Computed values

W on Ga's site near the interface of amorphous Al2O3 on amorphous InGa3Zn2O8, 0.6 Å into the amorphous InGa3Zn2O8 from interface 1 by hybrid DFT (HSE06) (remark: one site in one model; one charge is only metastable; the glass itself may hold the carrier; includes a wider rearrangement of the stack; this method missed its lab check) → (+3/+2) charge transition level above the VBM of amorphous InGa3Zn2O8 3.51 eV, (+3/+1) charge transition level above the VBM of amorphous InGa3Zn2O8 3.35 eV, (+2/+1) charge transition level above the VBM of amorphous InGa3Zn2O8 3.19 eV
O vacancy with extra NH, near the a-HfO2/a-InGa3Zn2O8 interface, at a depth of 0.2 Å in amorphous HfO2 from interface 1 by hybrid DFT (HSE06) (remark: one site in one model; the glass itself may hold the carrier; the passivant doesn't stay bonded at the defect; includes a wider rearrangement of the stack; this method missed its lab check) → (+4/+3) charge transition level above the VBM of amorphous InGa3Zn2O8 2.63 eV, (+3/0) charge transition level above the VBM of amorphous InGa3Zn2O8 2.64 eV